DFT results

When bis(ethylcyclopentadienyl)ruthenium adsorbed on a full inhibitor layer of butanoic acid (bound by nPrCOOH + OH* → C4H7O2* + H2O; 0.7 per nm²) on methyl-functionalized amorphous SiO2 (model of SiOCH) with 2.8 Si-CH3/nm² and 1.4 OH/nm² (1.45 nm² cell, gas at 10 Pa) is calculated with transition-state theory on r2SCAN+rVV10 (remark: not checked against measurements; one patch of a glass that a learned potential made; the slab may have a lower form; with estimated vibrations), the log10 of the fractional coverage of physisorbed or chemisorbed intact molecules in equilibrium with the gas at 250 °C, not counting reactions is -8.5.